Calculated properties

We ran HSE06 on r2SCAN geometries on an In atom (bonded to 5 O; 3.58 Å from the defect) at an O vacancy (charge 0; the missing O was bonded to 3 Ga; nearest metals Ga at 1.5 Å, Ga at 1.7 Å, Ga at 2.5 Å, In at 3.0 Å and Ga at 3.3 Å) in amorphous In-Ga oxide (In:Ga = 1:1) (remark: such values missed their lab check, which had only other elements; a learned potential made the glass) and found that its nuclear quadrupole interaction constant C_Q(¹¹⁵In) is 73 MHz.

We ran PBE0-D3(BJ) on gaseous CH2 and found that its energy of the broken-symmetry singlet relative to the triplet is 34.4 kJ mol⁻¹.

When the gas-phase oxygen atom transfer (OAT) reaction of WOCl₄ with CO forming WCl₄ and CO₂ is calculated with ωB97X-D3(BJ), the distance between the W and O atoms of the reacting bond in the first reactant is 1.66 Å, the Mayer bond index for the W-O bond that reacts in the first reactant is 2.21 and the Hirshfeld stockholder charge of the first reactant's tungsten atom is 0.69 e.

We ran DFT (r2SCAN) on P42/nmc HfO₂ containing 6.25 cation% Al, 3.12 cation% Si and compensating vacancies on 1.56% of O sites (unstressed, disorder represented by a single Hf₂₉Al₂SiO₆₃ quasirandom cell) (remark: not checked against measurements; the tetragonal cell is distorted, and is tetragonal only on average) and found that its shortest lattice parameter of the pseudocubic cell is 5.034 Å, its length of the middle pseudocubic axis is 5.056 Å and its longest pseudocubic lattice parameter is 5.196 Å.